DFT results

When Fe8Co7Ni (P4/mmm) (biaxially strained by +1% in the (001) plane) is calculated with WC, the total magnetic moment per atom is 2.24 μB/atom.

When Sc5In2N7 (C2/m) is calculated with optB88-vdW, the orientationally averaged effective hole mass (harmonic average) is 0.503 mₑ.

When cubic cadmium(II) fluoride is calculated with WC, the orientationally averaged effective hole mass (harmonic average) is 2.778 mₑ.

When a sheet of GeSe2 (+3.2% biaxial strain in its plane) is calculated with DFT (PBE), the E_vac − E_VBM is 5.94 eV.

We ran SCAN on Ti3VSi8 (Amm2) (remark: doubtful: it includes the strain energy of another functional's geometry) and found that its enthalpy of formation is -0.45 eV atom⁻¹.

When KMgSb (P4/nmm) (biaxially strained by -2% in the (001) plane) is calculated with PET-OMat-S (machine-learned potential), the E_strain is 4.220 meV/atom and the average in-plane stress (tensile positive) is -1.062 GPa.

We ran CHGNet 0.3.0 (machine-learned potential) on Ni4In7Sb (R3m) (biaxially strained by -1.2% in the (0001) plane) and found that its mean atomic volume is 19.9 Å3/atom.

We ran SevenNet-0 (machine-learned potential) on La2RuAlO6 (I4/m) (+1% biaxial strain in the (001) plane) and found that its mean atomic volume is 12.1 Å3/atom.